Computed values

| crystal | space group | case | method | remark | result |
|---|---|---|---|---|---|
| indium chromium nickel selenide InCr4NiSe8 | F-43m | +0.75% uniaxial strain along [001] | BEEF-vdW | doubtful | density of states within about 0.4 eV of the Fermi level 0.396 states/eV per atom; spin polarisation near the Fermi level 78.81 %; largest spin moment on one atom 3.027 μB |
| Ca5B3O9F | Cm | +2.25% shear strain between [100] and [010] | r2SCAN meta-GGA | - | onset of strong absorption (10 per μm) 6.838 eV; reflectance at 589 nm 6.664 %; refractive index at 589 nm 1.696; extinction coefficient at 589 nm 0.000; refractive index at 193 nm 2.071; extinction coefficient at 193 nm 0.092 |
| MoVSiC3 | P3m1 | - | PET-OMat-S (machine-learned potential) | - | elastic constant C44 34.20 GPa; Poisson's ratio (Hill average) 0.372; longitudinal speed of sound in a polycrystal 7.409 km/s; transverse speed of sound in a polycrystal 3.348 km/s; elastic Debye temperature 496.5 K |
| Sc2GeSe4 | Fd-3m | - | DFT-LDA | - | calculated band gap 0.62 eV |
| barium iron tin oxide BaFe2SnO6 | P4/mmm | - | rSCAN | - | calculated band gap 0.00 eV |
| BaAg2ZnPb | Imm2 | - | HISS | - | density of states within about 0.2 eV of the Fermi level 0.308 states/eV per atom |
| titanium niobium selenide TiNb3Se8 | P-3m1 | - | rev-vdW-DF2 | - | volume 21.6 Å³ per atom |
| Pd4AuCuSn2 intermetallic | Pmmm | -4.5% biaxial strain in the (001) plane | SOGGA11 | - | density of states within about 0.2 eV of the Fermi level 0.512 states/eV per atom; energy relative to the unstrained cell 37.92 meV/atom; mean in-plane stress, positive in tension -8.690 GPa |